C$_{10}$H$_{10}$Cl$_2$HgN$_6$O$_2$ [P$\bar{1}$, #2], at 6 GPa by rVV10 (remark: without LO-TO splitting) → highest optical phonon frequency at Γ 3369 cm-1
MgZnGaAl$_2$ [I4mm, #107] by LDA → density of states N(E) averaged over approximately E$_F$ ± 0.2 eV 0.238 states/eV per atom
Ga$_2$ScAl$_3$N$_4$P$_2$ [Cm, #8], (001) biaxial strain, ε = +1% by N12 → energy relative to the unstrained structure 1.744 meV atom⁻¹, average in-plane normal stress (+ tensile, − compressive) 2.081 GPa
Sc$_2$LiAgSe$_4$ [Ima2, #46] by r²SCAN → formation energy -1.52 eV/atom
Li$_3$BiSe$_4$ [I4/mmm, #139] by r²SCAN → mean atomic volume 21.6 A^3/atom
Pt5Ni7 [Pmmm] by MACE-MPA-0 (machine-learned potential) → K$_0$ 221 GPa
W$_2$MoSi$_2$ [P4/mbm, #127] by PET-OMat-S (machine-learned potential) → lowest ω$_{opt}$(Γ) (< 0 if imaginary) 25.78 cm-1
CsTaI3 [P63/mmc] by PET-MAD-S 1.6 (machine-learned potential) → mean atomic volume 38.0 A^3/atom
Lu$_4$PAsSb$_2$ [P2/m, #10] by GGA-PBEsol → formation energy -1.25 eV/atom
Mg2Hf2Sc [I4/mmm] by PET-OMat-S (machine-learned potential) → lowest ω$_{opt}$(Γ) (< 0 if imaginary) 65.57 cm-1
Pt$_3$Co$_4$Ge$_4$ [P3m1, #156] by PET-OMat-S (machine-learned potential) → lowest ω$_{opt}$(Γ) (< 0 if imaginary) 40.80 cm-1
BaRhSO$_6$ [P312, #149] by HSEsol → total magnetic moment per atom 0.11 μB/atom
CaBePH [P3m1, #156] by WC → electron effective mass m* 0.59 m0
RhSBr [P3m1, #156] by DD-RSH-CAM → computed smallest valence-to-conduction band gap at the same k-point 2.501 eV
Co$_4$FePtNi$_{12}$ [P$\bar{1}$, #2], under uniaxial strain of -1% in the [100] direction by MACE-MPA-0 (machine-learned potential) → energy relative to the unstrained structure 0.972 meV atom⁻¹, σ (uniaxial, tension positive) -2.757 GPa
Zr$_2$CrAu [P4/mmm, #123], fixed Zr$_2$MoAu cell by SCAN → density of states N(E) averaged over approximately E$_F$ ± 0.2 eV 0.855 states/eV per atom, mean Fermi speed 3.412 10⁵ m/s